Simulation summary

Task: estimate the MACE-MPA-0 (machine-learned potential) result for the neutral Sn self-interstitial (Sn_i) in CaSn2Sb in P4/mmm (32-atom cell, from the pure elements).
Answer: energy of formation 1.65 eV

Q: What does AM05 give for a neutral Se vacancy (site 4 of 4) in Pb7SSe4Te2 in I4mm (28-atom cell, from the pure elements) (remark: doubtful: it includes the strain energy of another functional's geometry)?
A: The energy of formation is 1.91 eV.

Q: What does r²SCAN+rVV10 give for a neutral Ir-on-Hf antisite in ScHfIrCo in F-43m (32-atom cell, from the pure elements) (remark: doubtful: it includes the strain energy of another functional's geometry)?
A: The energy of formation is 2.06 eV.

Q: What does MACE-MPA-0 (machine-learned potential) give for a neutral Ti-on-Zr antisite (site 2 of 2) in ZrTiN2 in P-3m1 (48-atom cell, from the pure elements)?
A: The energy of formation is 0.05 eV.

Q: What does PET-MAD-S 1.6 (machine-learned potential) give for the neutral Sr self-interstitial (Sr_i) in SrPtTeO6 in P312 (27-atom cell, from the pure elements)?
A: The energy of formation is -2.20 eV.

Q: What does vdW-DF2 give for neutral H in an interstitial position (H_i) in Ag4CuIn in Cm (36-atom cell, from the pure elements) (remark: doubtful: it includes the strain energy of another functional's geometry)?
A: The energy of formation is 0.88 eV.

Q: What does r2SCAN give for the neutral Ga self-interstitial (Ga_i) in InGaNAs in Pmm2 (32-atom cell, from the pure elements)?
A: The energy of formation is 1.15 eV.

Q: What does r2SCAN give for a neutral S-on-Ir antisite (SIr) in CuIrGeS4 in Imma (28-atom cell, from the pure elements)?
A: The energy of formation is 4.23 eV.

Task: estimate the PBEsol result for neutral H in an interstitial position (H_i) in ZnGaBi in F-43m (24-atom cell, from the pure elements) (remark: doubtful).
Answer: energy of formation 0.65 eV

Q: What does PBEsol give for a neutral missing Ag atom (VAg) in Y3Au2Ag in P4/mmm (24-atom cell, from the pure elements)?
A: The energy of formation is 1.42 eV.

Q: What does rVV10 give for neutral N in an interstitial position (N_i) in Pt3Se4 in R-3m (28-atom cell, Se-rich)?
A: The energy of formation is 3.06 eV.

Q: What does SCAN+rVV10 give for the neutral vanadium self-interstitial in V2Te3 in R-3c (30-atom cell, Te-rich) (remark: doubtful: it includes the strain energy of another functional's geometry)?
A: The energy of formation is -0.16 eV.

Q: What does optB88-vdW give for a neutral C-on-Al antisite (CAl) in TiMoAlC in P6_3mc (32-atom cell, from the pure elements) (remark: doubtful: it includes the strain energy of another functional's geometry)?
A: The energy of formation is 3.85 eV.

Task: estimate the HSE06 result for a neutral missing Li atom (VLi) in Li2TiF6 in P-31m (27-atom cell, from the pure elements) (remark: doubtful: it includes the strain energy of another functional's geometry).
Answer: energy of formation 8.41 eV

Q: What does HSE06 give for a neutral Pt-on-Rh antisite (PtRh) in Rh2PtSn in P4/mmm (32-atom cell, from the pure elements) (remark: doubtful: it includes the strain energy of another functional's geometry)?
A: The energy of formation is -0.21 eV.

Task: estimate the r²SCAN+rVV10 result for a neutral Ir vacancy (site 1 of 2) in Ti6Ir7Al16 in Fm-3m (29-atom cell, from the pure elements) (remark: doubtful: it includes the strain energy of another functional's geometry).
Answer: energy of formation 3.21 eV